With r²SCAN+rVV10, we obtain for Ba2AlBi2 (Ibam) a mean Bader basin volume (Ba) of 32.1 Å³, a mean Bader basin volume (Al) of 17.6 Å³ and a mean Bader basin volume (Bi) of 54.5 Å³.

With r²SCAN+rVV10, we obtain for In3Se (#74) an absorption of a small sphere in water (400 to 700 nm) of 14 μm²/μm³ and an absorption of a small sphere in water (700 to 1350 nm) of 5.3 μm²/μm³.